Computed values

α-quartz silicon(IV) oxide, oxygen vacancy complexed with zirconium at the silicon position, spin-1/2 center with charge -1 and roughly C1 symmetry / r²SCAN on HSE06 geometries / total spin population on the O atoms 0.24 electrons / total spin population on the Si atoms 0.14 electrons / total spin population on the Zr atoms 0.62 electrons
wurtzite ZnO (P63mc), Pt on Zn's site, charge +2, spin 1, about C3v symmetry / HSE06 (remark: the ground state is unsure) / total spin population on the O atoms 0.89 electrons / total spin population on the Pt atoms 1.06 electrons / total spin population on the Zn atoms 0.05 electrons